CrTeO6 in P21
functional: r2SCAN+rVV10
E_form: -1.3 eV atom⁻¹

TaGeSi in P6122
functional: r2SCAN
E_form: -0.3 eV atom⁻¹

Ac3AlO6 in Cmc21
functional: r2SCAN
E_form: -3.6 eV atom⁻¹

NH4Mo6S12·3NH3 in Pm
functional: r2SCAN+rVV10
E_form: -0.7 eV atom⁻¹

K3Ni2IO9 in P63/mmc
functional: r2SCAN+U
E_form: -1.0 eV atom⁻¹

Ti4Al2Te in P4/nmm
functional: r2SCAN
E_form: -0.5 eV atom⁻¹

Pt5Cu2Si in Pbam
functional: r2SCAN
E_form: -0.4 eV atom⁻¹

TeO2 in C2/c
functional: r2SCAN+rVV10
E_form: -1.1 eV atom⁻¹
experiment: TeO2 (P41212): formation enthalpy = -321 kJ/mol (298 K)

Nd2NiIn in Cmcm
functional: PBEsol
E_form: -0.4 eV atom⁻¹

CaO in P63/mmc
functional: HSE06
E_form: -2.9 eV atom⁻¹
experiment: CaO (Fm-3m): formation enthalpy = -635.09 kJ/mol

CaNiGa in P63/mmc
functional: r2SCAN
E_form: -0.4 eV atom⁻¹

Sr3Te2Br2 in R-3m
functional: r2SCAN+rVV10
E_form: -2.2 eV atom⁻¹

AlTe in P63/mmc
functional: r2SCAN+rVV10
E_form: -0.4 eV atom⁻¹

NaBi2OS2Cl in P4/nmm
functional: r2SCAN+rVV10
E_form: -1.2 eV atom⁻¹

Zr16Ge16Sb5As2Te9 in P2
functional: r2SCAN
E_form: -0.8 eV atom⁻¹

SnB3O6 in P2
functional: r2SCAN
E_form: -2.2 eV atom⁻¹